Simulation summary

formula, space group, case, functional, computed Eg^dir [eV]
monoclinic Li2YLuSeS3, "Pm, No. 6", -, DFT (LDA), 1.712
trigonal Ti2Ge3C5, "P3m1, No. 156", -, r2SCAN-L, 1.631
tetragonal magnesium cadmium mercury selenide (MgCd2HgSe4), "I-42m, No. 121", -, hybrid DFT (HSE06), 1.554
rhombohedral YGaCO, "R-3m, No. 166", -4.5% uniaxial strain along [1-100], DD-r2SCANH, 2.556